Calculated properties

When Y₃RhPd₂In₂Sn (Cm, #8) is calculated with HISS, the D(E) averaged from about 0.4 eV below to about 0.4 eV above EF is 0.489 states/eV per atom.